Simulation summary

Formula & Symmetry & System & Theory & Remark & Result \\
\hline
rutile GeO2 & P42/mnm & Au on Ge's site, net spin 1 μB at charge 0 and 2 μB at charge -1 & DD-r²SCAN & - & trap level E$_t$ − E$_v$ (0/-) 3.06 eV; trap depth E$_c$ − E$_t$ (0/-) 1.94 eV \\
wurtzite AlN & P63mc & Sc on Al's site next to Si on Al's site, in its lowest form at each charge & DD-r²SCAN & not checked against measurements & trap level E$_t$ − E$_v$ (+/0) 5.65 eV; d(E$_T$ − E$_V$)/dp, +1/0 level 13 meV/GPa; rate of change with pressure of E$_C$ − E$_T$ for the (+1/0) level 30 meV/GPa \\
InAl$_3$P$_4$ & #215 & W substituting for Al, an ordered alloy & DD-RSH-CAM & spin-orbit coupling matters here, and is left out; less sure for a partly filled d or f shell & trap level E$_t$ − E$_v$ (+/0) 1.50 eV; trap depth E$_c$ − E$_t$ (+/0) 1.05 eV; trap level E$_t$ − E$_v$ (0/-) 2.18 eV; trap depth E$_c$ − E$_t$ (0/-) 0.37 eV \\
Pb_W in free-standing monolayer 2H-WSe$_2$ & - & - & HSE06 & a charge is only barely stable; such values missed their lab check & trap level E$_t$ − E$_v$ (-/2-) 1.94 eV; trap depth E$_c$ − E$_t$ (-/2-) 0.14 eV; ε(-1/-2) vs. vacuum -3.54 eV \\
zincblende ZnS & #216 & Ge substituting for Zn & G0W0@r²SCAN + r²SCAN relaxation energies & a charge may not be stable; the host's gap may be too narrow; not converged with the cell's size; not checked against measurements & trap level E$_t$ − E$_v$ (2+/+) 1.77 eV; trap level E$_t$ − E$_v$ (+/0) 1.91 eV \\
zincblende GaAs & - & complex of the As vacancy and N substituting for As, net spin 0 μB at charge +3 and 1 μB at charge +2 & r2SCAN & one charge is never the lowest (negative U); one charge would lose its carrier to a band; this method missed its lab check & trap level E$_t$ − E$_v$ (3+/2+) -0.01 eV; trap depth E$_c$ − E$_t$ (3+/2+) 0.96 eV \\
ZrO2 & P42/nmc & interstitial Fe & G0W0@r²SCAN + r²SCAN relaxation energies & a lower state may be missing; less sure for a partly filled d or f shell; a charge may not be stable; the host's gap may be too narrow; not converged with the cell's size; not checked against measurements & trap level E$_t$ − E$_v$ (-/2-) 5.45 eV \\
WO$_3$ & #14 & vanadium substituting for W & HSE06 & less sure for a partly filled d or f shell; the host's gap is unsure; this method missed its lab check & trap level E$_t$ − E$_v$ (3+/2+) 0.85 eV; trap depth E$_c$ − E$_t$ (3+/2+) 2.31 eV \\
Mg3CdTe4 & P-43m & Ga on Mg's site, an ordered alloy & DD-RSH-CAM & spin-orbit coupling matters here, and is left out; a charge may not be stable; this method missed its lab check & trap level E$_t$ − E$_v$ (+/0) 2.53 eV; trap depth E$_c$ − E$_t$ (+/0) 0.82 eV; trap level E$_t$ − E$_v$ (0/-) 2.55 eV; trap depth E$_c$ − E$_t$ (0/-) 0.81 eV \\
MgZn$_3$Se$_4$ & #215 & C substituting for Zn, an ordered alloy & r²SCAN with HSE06 band edges & a charge may not be stable; the host's gap may be too narrow & trap level E$_t$ − E$_v$ (-/2-) 2.44 eV; trap depth E$_c$ − E$_t$ (-/2-) 0.20 eV; trap level E$_t$ − E$_v$ (2-/3-) 2.60 eV; trap depth E$_c$ − E$_t$ (2-/3-) 0.04 eV \\
monoclinic HfO$_2$ & - & complex of H in an interstitial position and Ta substituting for Hf, net spin 1 μB at charge -1 and 2 μB at charge -2, in a metastable form at charge -1 & DD-r²SCAN & the pair isn't bound at some charges & trap level E$_t$ − E$_v$ (-/2-) 5.72 eV; trap depth E$_c$ − E$_t$ (-/2-) 0.86 eV \\
low quartz (SiO$_2$) & - & complex of Li in an interstitial position and S substituting for O, net spin 1 μB at charge 0 and 0 μB at charge -1 & DD-r²SCAN & one charge is never the lowest (negative U) & trap level E$_t$ − E$_v$ (0/-) 7.42 eV; trap depth E$_c$ − E$_t$ (0/-) 3.16 eV \\